Simulation summary

Ti2Hf2Ge3 (space group C2/m, no. 12); MACE-MPA-0 (machine-learned potential); compression modulus: 135 GPa
ZnBa3O4 (space group Amm2, no. 38); HSE06; unit cell dimension b: 9.878 Å; unit cell dimension c: 8.954 Å; density: 5.065 g/cm³; average nearest-neighbor distance ⟨dNN⟩: 2.275 Å
V3Te4Se2 (space group P3m1, no. 156); rVV10; density of states within about 0.2 eV of the Fermi energy: 0.377 states/eV per atom; near-EF spin polarization: 8.48 %; highest spin moment of any atom: 1.127 μB
Bi2Ge2O7 (space group Fd-3m, no. 227), +2.4% uniaxial strain parallel to [001]; r2SCAN; hole effective mass (harmonic mean over directions): 2.502 m₀; E(ε) − E(0): 4.811 meV atom⁻¹; uniaxial tensile stress (negative in compression): 5.580 GPa
Ag3AsS3Te (space group R3m, no. 160); PBEsol; hole effective mass (harmonic mean over directions): 0.800 m₀
NiV2S4 (space group C2/m); PBEsol; density of states within about 0.4 eV of the Fermi energy: 0.682 states/eV per atom; GH: 69.68 GPa; aggregate Young's modulus Y (VRH): 175.2 GPa; VRH Poisson's ratio: 0.257; isotropic aggregate VP: 6.606 km/s; polycrystalline shear wave velocity: 3.779 km/s
GaAlS2 (space group I4/mcm); r2SCAN; average volume per atom: 21.1 Å³ per atom
Ta4RhSn (space group I422); MACE-MPA-0 (machine-learned potential); heat of formation: -0.01 eV atom⁻¹
Cs4RbKAs2 (space group P-62m); PBEsol; heat of formation: -0.31 eV atom⁻¹
NbWCoCu (space group Pmm2); PBEsol; min. optical phonon freq. at Γ (imag. as negative): 46.54 cm^-1
Al8Pt4IrAg (space group P2/m, no. 10); PBEsol (remark: without LO-TO splitting); top zone-centre optical mode: 395 cm^-1
Fe4CoPd2Ni (space group I4/mmm); PBEsol; elastic modulus C44: 126.9 GPa; VRH Poisson's ratio: 0.310; isotropic aggregate VP: 5.846 km/s; polycrystalline shear wave velocity: 3.064 km/s; Debye temperature from elastic constants: 445.1 K